Simulation summary

* K3VMo3O13·2H2O [C2/m]: r²SCAN depth of the self-trapped electron's level 1.96 eV, electron self-trapping energy 0.94 eV, depth of the level of an electron self-trapped on V 1.96 eV